First-principles data

1. silver on the Co sublattice at the Σ11 (113)[1-10] symmetric tilt grain boundary in fluorite CoSi2, segregant areal density 1.07 nm^-2: PBEsol (remark: not checked against measurements) segregation energy at the most favorable site relative to the corresponding bulk CoSi2 site, negative if segregating -0.76 eV